[r²SCAN on HSE06 geometries] monoclinic ZrO2, Si–Ca defect pair (Si_Zr–Ca_Zr), charge -1, spin 1/2, about C1 symmetry, nucleus: Zr with 7 O at 2.07 to 2.28 Å, 2.18 Å from the atom with the most spin (remark: this charge is never the stable one; the isotropic part is numerically unsure by about 3 MHz; the isotropic part lacks core polarization; in a test radical the isotropic part was over 25% off the all-electron value): isotropic hyperfine parameter a for zirconium-91 = 4.70 MHz
[r²SCAN with semicore states] amorphous GaZnO_x (Ga/Zn = 1/1), Ga atom (bonded to 4 O at 1.81 to 1.93 Å), pristine structure from quench run 3 (remark: such values missed their lab check; a learned potential made the glass): ⁷¹Ga NMR quadrupolar coupling parameter C_Q = -15.4 MHz
[r²SCAN-D4/SMD//B3LYP-D4 with no outer waters] electrode reaction [MoOF(OH)3(H2O)]⁻ + H⁺ + e⁻ ⇄ [MoF(OH)4(H2O)]⁻ (aqueous) (remark: the same calculation in ωB97M-V/SMD missed its lab check; the method's mean absolute error on like measurements is 0.26 V): E° vs SHE = -0.85 V
[PBEsol on r²SCAN geometries] Mo1 N1 (Pnma), vacancy-assisted Sc migration, replacing molybdenum, paired with a molybdenum vacancy, with b < c < a (remark: not checked against measurements; the perfect host can distort, which makes this less sure; a structure wasn't relaxed in its final electronic state; activation energies built on it missed their lab check): E_m in the (100) plane = 3.18 eV, upper bound on the barrier to 3D long-range migration, E_m = 3.66 eV, energy of the highest solute–vacancy exchange transition state above the lowest-energy solute–vacancy pair = 2.23 eV
[ωB97M-V//r²SCAN+rVV10] fluorinated monoclinic HfO2(-111), with 18.3 F per nm², reaction Hf* + 4 F* + 4 iPrOH(g) → Hf vacancy + Hf(OiPr)4(g) + 4 HF(g) at a top Hf atom (originally bonded to 6 F; already out on the surface, 6.3 Å from its lattice site), in a rebuilt form of the surface, 1.31 nm² cell (remark: r2SCAN+rVV10 missed its lab check on which materials etch; the surface has many rebuilt forms, and lower ones may exist; the surface is metastable, as it has a lower form): overall reaction energy per atom removed = 4.23 eV
[PBEsol on r²SCAN geometries] HfB2 (P6/mmm), La on Hf's site, rich limits set by the pure elements or spontaneous vacancies, ignoring other compounds (remark: not checked against measurements; may not be converged with the cell's size): heat of solution of bulk lanthanum at the Hf-rich limit = 4.62 eV, heat of solution of bulk lanthanum at the B-rich limit = 1.39 eV
[ωB97M-V//ωB97X-D3(BJ)] ligand redistribution VOCl3(g) + SiH2I2(g) → VOCl2I(g) + SiH2ClI(g) (remark: not checked against measurements): reaction enthalpy ΔH_r (298 K) = -10.8 kJ/mol, Gibbs free energy of the products relative to the reactants at 100 °C and 1 bar = -16.5 kJ/mol, Gibbs free energy of the products relative to the reactants at 200 °C and 1 bar = -18.0 kJ/mol, Gibbs free energy of the products relative to the reactants at 300 °C and 1 bar = -19.4 kJ/mol, Gibbs free energy of the products relative to the reactants at 400 °C and 1 bar = -20.8 kJ/mol
[optB88-vdW//rev-vdW-DF2] F atom transfer from adsorbed SiHF3 to the Si-terminated Mo5Si3(110) surface, leaving SiHF2* (remark: the same calculation in rev-vdW-DF2 missed its lab check): transition-state energy relative to the adsorbed reactant = 0.93 eV, energy of the activated complex relative to the reactant in the gas phase = 0.63 eV